RbCd4As3 (R-3m), Se substituting for As (8-fold site), 1 in 12 by DFT (PBEsol) -> lattice parameter along the a axis 4.494 Å, lattice parameter c 36.63 Å, doped-site bond distance d_avg, averaged over the 8 nearest neighbours 2.985 Å, ΔV_atom/V_atom 0.973 %